When KScGeSe₃ (P2₁/m, no. 11) is calculated with r2SCAN+rVV10, the electrons per atom (filled shells, Se 4p) is 4.7 and the band centre from the valence band top (filled shells, Se 4p) is -2.63 eV.
We ran r²SCAN on ThInH (Cmcm, no. 63) and found that its permittivity at 633 nm (ε1) is -0.17 and its permittivity at 633 nm (ε2) is 20.